Crystal & Symmetry & System & Theory & Remark & Result \\
\hline
diffusion of the pair of substitutional Cu and a vacancy on Ru sites along the Σ3 (112)[1-10] symmetric tilt grain boundary in CsCl-type RuAl & - & - & r2SCAN & not checked against measurements; a path might leave an antisite behind & migration barrier (along [11-1]) 2.96 eV; migration barrier in the easiest direction minus the bulk's 0.08 eV; migration barrier in the easiest direction minus the bulk's, plus the segregation energy -0.21 eV \\
cubic rhodium aluminide & Pm-3m, no. 221 & In diffusion via vacancies, on Rh's site, paired with a vacancy of Rh & r2SCAN & not checked against measurements; an upper bound; activation energies built on it missed their lab check & migration barrier (in all three dimensions) 3.51 eV; top of the highest hop in which the guest moves (above the lowest guest-vacancy pair) 1.10 eV \\
ZrC & Fm-3m & Si migration by the interstitial mechanism & PBEsol on r2SCAN geometries & not checked against measurements & migration barrier (in all three dimensions) 2.17 eV; solution energy at the highest saddle (against bulk Si) 6.98 eV \\
hexagonal tantalum nitride & P-6m2, no. 187 & Ga(i) migration & r2SCAN & not checked against measurements & migration barrier (within the (001) plane) 2.90 eV; upper bound on the migration barrier (in all three dimensions) 4.28 eV; solution energy at the highest saddle (against bulk Ga) 13.50 eV; energy of the true interstitial above the lowest form, where it takes a host atom's site 1.02 eV; migration barrier as a true interstitial, never resting on a host atom's site 1.90 eV \\
diffusion of the Ru self-interstitial along the coincidence interface of RuAl(110) with O-terminated α-quartz SiO2(0001) & - & matched at 10:6 surface cells, rotated by 0°, SiO2 strained by 1.1% and -1% & RPBE & the same calculation in r2SCAN missed its lab check; an idealized interface; the defect's lowest form includes an antisite, and might come apart; a path might leave an antisite behind; not relaxed in its magnetic state; the interface was relaxed in a higher electronic state & migration barrier (along [001]) 2.05 eV; migration barrier (along [1-10]) 2.05 eV; migration barrier in the easiest direction minus the bulk's 1.99 eV; migration barrier in the easiest direction minus the bulk's, plus the segregation energy -1.98 eV \\
tetragonal niobium trialuminide & I4/mmm, no. 139 & Sb diffusion via vacancies, on Al's site, paired with a vacancy of Al & r2SCAN & not checked against measurements; activation energies built on it missed their lab check & migration barrier (within the (001) plane) 1.24 eV; upper bound on the migration barrier (in all three dimensions) 2.13 eV; top of the highest hop in which the guest moves (above the lowest guest-vacancy pair) 1.22 eV \\
cubic titanium carbide & Fm-3m, no. 225 & Ga(i) migration & r2SCAN & not checked against measurements & migration barrier (in all three dimensions) 2.87 eV; solution energy at the highest saddle (against bulk Ga) 9.15 eV; energy of the true interstitial above the lowest form, where it takes a host atom's site 0.84 eV; migration barrier as a true interstitial, never resting on a host atom's site 2.02 eV \\
HfB2 & P6/mmm & Co migration by the vacancy mechanism, on Hf's site, paired with a vacancy of Hf & RPBE on r2SCAN geometries & not checked against measurements; an upper bound; activation energies built on it missed their lab check & migration barrier (within the (001) plane) 4.44 eV; top of the highest hop in which the guest moves (above the lowest guest-vacancy pair) 1.29 eV \\
hexagonal niobium disilicide & P6222, no. 180 & vanadium diffusion via vacancies, on Nb's site, paired with a vacancy of Nb & optB86b-vdW on r2SCAN geometries & not checked against measurements; an upper bound; activation energies built on it missed their lab check & migration barrier (along [001]) 4.79 eV; upper bound on the migration barrier (in all three dimensions) 4.91 eV; top of the highest hop in which the guest moves (above the lowest guest-vacancy pair) 4.33 eV \\
4H-silicon carbide & P63mc, no. 186 & Cr(i) migration, path: the lowest for long-range travel within one plane, charge +1 & r2SCAN & a change of spin could lower the barrier; not checked against measurements & migration barrier 3.22 eV; migration volume (positive if pressure raises the barrier) 8.5 Å³ \\
alpha-alumina & R-3c, no. 167 & Au(i) migration, path: the lowest for long-range travel, charge +1 & r2SCAN & not checked against measurements & migration barrier 1.24 eV; migration volume (positive if pressure raises the barrier) -0.1 Å³; slope of the migration barrier with tensile biaxial strain in the (001) plane -23 meV/%; slope of the migration barrier with tensile strain under uniaxial stress along [100] (minimum over orientations) -86 meV/%; slope of the migration barrier with tensile strain under uniaxial stress along [100] (maximum over orientations) 110 meV/% \\
diffusion of the interstitial C along the coincidence interface of NiAl(110) with Si-terminated 3C-SiC(111) & - & matched at 10:14 surface cells, rotated by 10.9°, SiC strained by 1.4% and -0.6% & r2SCAN & this method missed its lab check; an idealized interface & migration barrier (along [001]) 2.21 eV; migration barrier (along [1-10]) 1.89 eV; migration barrier in the easiest direction minus the bulk's 1.46 eV; migration barrier in the easiest direction minus the bulk's, plus the segregation energy -0.79 eV \\
orthorhombic dinickel silicide & Pnma, no. 62 & Na(i) migration, axes b < a < c & RPBE on r2SCAN geometries & not checked against measurements; the whole cell distorts, so it may depend on the cell's size & migration barrier (along [010]) 1.28 eV; migration barrier (in all three dimensions) 1.73 eV; solution energy at the highest saddle (against bulk Na) 6.21 eV \\
cubic purple plague & Fm-3m, no. 225 & Ge diffusion via vacancies, on Al's site, paired with a vacancy of Al & optB86b-vdW on r2SCAN geometries & not checked against measurements; activation energies built on it missed their lab check & migration barrier (in all three dimensions) 0.93 eV; top of the highest hop in which the guest moves (above the lowest guest-vacancy pair) 0.90 eV \\
rhombohedral lanthanum aluminate & R-3c, no. 167 & F–vacancy pair moving on the O sublattice, path: the lowest for long-range travel, charge +1 & PBEsol & the pair may not be bound; an unconfirmed saddle; not checked against measurements & migration barrier 2.83 eV \\
orthorhombic dimolybdenum carbide & Pbcn, no. 60 & Cr(i) migration, axes a < c < b & optB86b-vdW on r2SCAN geometries & not checked against measurements & migration barrier (along [001]) 0.93 eV; migration barrier (in all three dimensions) 1.35 eV; solution energy at the highest saddle (against bulk Cr) 4.98 eV \\